Computed values

Tl2AgBiF6 in C2/m was studied in DFT-r2SCAN, where its Bi 6s orbital occupancy per atom equals 1.8, its occupied Bi 6s band centre relative to the VBM equals -8.61 eV, its Bi 6p orbital occupancy per atom equals 1.0, its occupied Bi 6p band centre relative to the VBM equals -5.49 eV, its F 2p orbital occupancy per atom equals 5.6 and its occupied F 2p band centre relative to the VBM equals -4.14 eV. Within r²SCAN+rVV10, AcIBrF in R3m is found to have an Ac 6d orbital occupancy per atom of 1.3, an occupied Ac 6d band centre relative to the VBM of -2.83 eV, an Ac 5f orbital occupancy per atom of 0.4, an occupied Ac 5f band centre relative to the VBM of -2.57 eV, an I 5p orbital occupancy per atom of 5.2 and an occupied I 5p band centre relative to the VBM of -0.86 eV. Within DFT-r2SCAN, Ra3CoN3 in P6_3/m is found to have a Co 3d orbital occupancy per atom of 7.2, an occupied Co 3d band centre relative to E_F of -3.77 eV, a N 2p orbital occupancy per atom of 4.4 and an occupied N 2p band centre relative to E_F of -2.83 eV. Within r²SCAN+rVV10, C26H22Br2N2O4 in P-1 is found to have a C 2p orbital occupancy per atom of 2.8, an occupied C 2p band centre relative to the VBM of -4.60 eV, a H 1s orbital occupancy per atom of 0.7, an occupied H 1s band centre relative to the VBM of -5.59 eV, an O 2p orbital occupancy per atom of 4.7 and an occupied O 2p band centre relative to the VBM of -3.36 eV. C4H11NO4 in Pca21 was studied in r²SCAN+rVV10, where its N 2p orbital occupancy per atom equals 3.0 and its occupied N 2p band centre relative to the VBM equals -6.56 eV. Ba4YRe2O12 in R-3m was studied in DFT-r2SCAN, where its Ba 5p orbital occupancy per atom equals 5.9, its occupied Ba 5p band centre relative to E_F equals -13.22 eV, its Y 4d orbital occupancy per atom equals 1.3, its occupied Y 4d band centre relative to E_F equals -4.80 eV, its Re 5d orbital occupancy per atom equals 3.9 and its occupied Re 5d band centre relative to E_F equals -7.04 eV. Within DFT-r2SCAN, Mg4MoRh5 in P4/mmm is found to have a Mo 4d orbital occupancy per atom of 5.1, an occupied Mo 4d band centre relative to E_F of -2.93 eV, a Rh 4d orbital occupancy per atom of 8.7 and an occupied Rh 4d band centre relative to E_F of -2.24 eV. Within DFT-r2SCAN, KCd(OCN)3 in Pnma is found to have a K 3p orbital occupancy per atom of 6.0, an occupied K 3p band centre relative to the VBM of -11.23 eV, a Cd 4d orbital occupancy per atom of 10, an occupied Cd 4d band centre relative to the VBM of -6.30 eV, a C 2p orbital occupancy per atom of 1.8 and an occupied C 2p band centre relative to the VBM of -4.74 eV. Within DFT-r2SCAN, Rb2Cr3As3 in Amm2 is found to have an As 4p orbital occupancy per atom of 4.0 and an occupied As 4p band centre relative to E_F of -2.58 eV. Within DFT-r2SCAN, SrPd2GeSi in P4/nmm is found to have a Si 3p orbital occupancy per atom of 3.0 and an occupied Si 3p band centre relative to E_F of -3.17 eV. Within r²SCAN+rVV10, Ba5Mg2Sb5F in Cmcm is found to have a F 2p orbital occupancy per atom of 5.7 and an occupied F 2p band centre relative to the VBM of -5.93 eV. Within DFT-r2SCAN, Y10Ge3Bi3 in P-62m is found to have a Bi 6s orbital occupancy per atom of 1.5, an occupied Bi 6s band centre relative to E_F of -11.73 eV, a Bi 6p orbital occupancy per atom of 3.7 and an occupied Bi 6p band centre relative to E_F of -3.30 eV. Within DFT-r2SCAN, MgTaB4 in P6/mmm is found to have a Ta 5d orbital occupancy per atom of 3.8, an occupied Ta 5d band centre relative to E_F of -4.41 eV, a B 2p orbital occupancy per atom of 2.7 and an occupied B 2p band centre relative to E_F of -5.20 eV. Within r²SCAN+U+rVV10, Rb2MnGeBr6 in Fm-3m is found to have a Ge 4p orbital occupancy per atom of 1.6, a Br 4p orbital occupancy per atom of 5.6 and an occupied Br 4p band centre relative to the VBM of -2.33 eV. Mn2WGa in Fm-3m was studied in DFT-r2SCAN, where its Mn 3d orbital occupancy per atom equals 5.7, its occupied Mn 3d band centre relative to E_F equals -2.90 eV, its W 5d orbital occupancy per atom equals 5.1, its occupied W 5d band centre relative to E_F equals -2.93 eV, its Ga 4s orbital occupancy per atom equals 1.2 and its occupied Ga 4s band centre relative to E_F equals -7.96 eV. Within DFT-r2SCAN, LaPtAg2 in Cmcm is found to have an Ag 4d orbital occupancy per atom of 9.8 and an occupied Ag 4d band centre relative to E_F of -4.84 eV. Within r²SCAN+rVV10, NiCoMnSe3 in P21/m is found to have a Se 4p orbital occupancy per atom of 4.6 and an occupied Se 4p band centre relative to E_F of -3.76 eV. BaSr2Te3 in P-3m1 was studied in r²SCAN+rVV10, where its Ba 5p orbital occupancy per atom equals 6.0, its occupied Ba 5p band centre relative to the VBM equals -12.65 eV, its Te 5s orbital occupancy per atom equals 1.8, its occupied Te 5s band centre relative to the VBM equals -9.59 eV, its Te 5p orbital occupancy per atom equals 5.4 and its occupied Te 5p band centre relative to the VBM equals -1.19 eV. LaPdGaAl2 in Imm2 was studied in DFT-r2SCAN, where its La 5d orbital occupancy per atom equals 2.2, its occupied La 5d band centre relative to E_F equals -2.07 eV, its La 4f orbital occupancy per atom equals 0.1, its occupied La 4f band centre relative to E_F equals -1.57 eV, its Pd 4d orbital occupancy per atom equals 9.3 and its occupied Pd 4d band centre relative to E_F equals -3.58 eV. BaNiCrS3 in Cmcm was studied in DFT-r2SCAN, where its Ba 5p orbital occupancy per atom equals 6.0, its occupied Ba 5p band centre relative to E_F equals -13.63 eV, its Ni 3d orbital occupancy per atom equals 8.7, its occupied Ni 3d band centre relative to E_F equals -2.32 eV, its Cr 3d orbital occupancy per atom equals 4.7 and its occupied Cr 3d band centre relative to E_F equals -2.90 eV. Within DFT-r2SCAN, La6Al2SiS14 in P3 is found to have a La 5d orbital occupancy per atom of 1.7, a La 4f orbital occupancy per atom of 0.2, an occupied La 4f band centre relative to the VBM of -1.44 eV, an Al 3p orbital occupancy per atom of 1.7, a Si 3p orbital occupancy per atom of 2.2 and a S 3p orbital occupancy per atom of 4.7. Within DFT-r2SCAN, MnNiPdGa in F-43m is found to have a Mn 3d orbital occupancy per atom of 5.5, an occupied Mn 3d band centre relative to E_F of -3.11 eV, a Ni 3d orbital occupancy per atom of 8.9, an occupied Ni 3d band centre relative to E_F of -1.97 eV, a Pd 4d orbital occupancy per atom of 9.3 and an occupied Pd 4d band centre relative to E_F of -3.98 eV. Within DFT-r2SCAN, CuMnGaSe3 in Cm is found to have a Cu 3d orbital occupancy per atom of 9.8, an occupied Cu 3d band centre relative to the VBM of -1.74 eV, a Mn 3d orbital occupancy per atom of 5.3, an occupied Mn 3d band centre relative to the VBM of -3.37 eV, a Ga 4s orbital occupancy per atom of 1.1 and an occupied Ga 4s band centre relative to the VBM of -8.00 eV. Rb2TlYCl6 in P2_1/c was studied in r²SCAN+rVV10, where its Cl 3p orbital occupancy per atom equals 5.6 and its occupied Cl 3p band centre relative to the VBM equals -1.63 eV. GdPdIn2 in Cmcm was studied in DFT-r2SCAN, where its Gd 5d orbital occupancy per atom equals 2.1, its occupied Gd 5d band centre relative to E_F equals -2.34 eV, its Gd 4f orbital occupancy per atom equals 7.0, its occupied Gd 4f band centre relative to E_F equals -5.83 eV, its Pd 4d orbital occupancy per atom equals 9.3 and its occupied Pd 4d band centre relative to E_F equals -3.39 eV. HgNpO2(TeO3)2 in C2/m was studied in r²SCAN+rVV10, where its Te 5s orbital occupancy per atom equals 1.3, its occupied Te 5s band centre relative to the VBM equals -8.40 eV, its Te 5p orbital occupancy per atom equals 1.8, its occupied Te 5p band centre relative to the VBM equals -4.66 eV, its O 2p orbital occupancy per atom equals 4.7 and its occupied O 2p band centre relative to the VBM equals -3.19 eV. MgHf3Zn4 in Pmmm was studied in DFT-r2SCAN, where its Hf 5d orbital occupancy per atom equals 3.7, its occupied Hf 5d band centre relative to E_F equals -2.03 eV, its Zn 3d orbital occupancy per atom equals 9.9 and its occupied Zn 3d band centre relative to E_F equals -7.51 eV. BaYCuO3 in Cmcm was studied in DFT-r2SCAN, where its Ba 5p orbital occupancy per atom equals 5.8, its occupied Ba 5p band centre relative to the VBM equals -11.73 eV, its Y 4d orbital occupancy per atom equals 1.3, its occupied Y 4d band centre relative to the VBM equals -3.00 eV, its Cu 3d orbital occupancy per atom equals 9.5 and its occupied Cu 3d band centre relative to the VBM equals -1.45 eV. Within DFT-r2SCAN, Hf2RhSi2 in P4/mbm is found to have a Hf 5d orbital occupancy per atom of 3.2, an occupied Hf 5d band centre relative to E_F of -2.79 eV, a Rh 4d orbital occupancy per atom of 8.3, an occupied Rh 4d band centre relative to E_F of -3.28 eV, a Si 3p orbital occupancy per atom of 2.9 and an occupied Si 3p band centre relative to E_F of -4.08 eV. Within DFT-r2SCAN, LaPtIn5 in P4/mmm is found to have a La 5d orbital occupancy per atom of 2.5, an occupied La 5d band centre relative to E_F of -2.57 eV, a La 4f orbital occupancy per atom of 0.2, an occupied La 4f band centre relative to E_F of -1.12 eV, a Pt 5d orbital occupancy per atom of 9.0 and an occupied Pt 5d band centre relative to E_F of -3.76 eV. Within r²SCAN+U, MgVP2O7 in P-1 is found to have a V 3d orbital occupancy per atom of 3.4, an occupied V 3d band centre relative to the VBM of -0.84 eV, a P 3p orbital occupancy per atom of 1.0, an occupied P 3p band centre relative to the VBM of -8.13 eV, an O 2p orbital occupancy per atom of 4.9 and an occupied O 2p band centre relative to the VBM of -5.96 eV. Sc2ZrAlO in P4/mmm was studied in DFT-r2SCAN, where its O 2p orbital occupancy per atom equals 4.9 and its occupied O 2p band centre relative to E_F equals -7.16 eV.